Q: What does r2SCAN give for Mg6Ag5 in Immm, orthorhombic?
A: The single-crystal elastic constant C11 is 107 GPa, the single-crystal elastic constant C12 is 52.1 GPa, the single-crystal elastic constant C13 is 24.7 GPa, the single-crystal elastic constant C22 is 82.4 GPa, the single-crystal elastic constant C23 is 53.1 GPa and the single-crystal elastic constant C33 is 102 GPa.